Simulation summary

In6PtGe2O9 (space group Fm-3m, #225), +0.5% isotropic strain within the (001) plane / HSE06@PBE / theoretical direct band gap 2.315 eV
Ga3NPAs (space group P3m1, #156) / revTPSS / density of states N(E) averaged over approximately EF ± 0.2 eV 0.083 states/eV per atom
La3FeAl2O9 (space group P4/mmm, #123) / DFT (PBEsol) / cell length a 3.785 Å / length of lattice vector c 11.41 Å / theoretical density 6.808 g/cm³ / average nearest-neighbor distance 2.046 Å / distance from iron to the closest atom in its first coordination shell 1.893 Å / longest Fe–neighbour distance in the first coordination sphere 1.939 Å
Li2SbNbS6 (space group R3, #146) / SevenNet-l3i5 (machine-learned potential) / mean atomic volume 20 Å³ per atom